Computed values

formula, symmetry, system, functional, G0W0 quasiparticle band gap with an HSE06 starting point [eV], smallest same-spin direct gap from G0W0 on top of HSE06 [eV], energy separation between spin-up and spin-down conduction band minima from one-shot GW on HSE06 [eV], energy separation between spin-up and spin-down valence band maxima from one-shot GW on HSE06 [eV]
CaCoF6, R-3, start: HSE06, G₀W₀@HSE06, 5.02, 5.19, 1.04, 0.61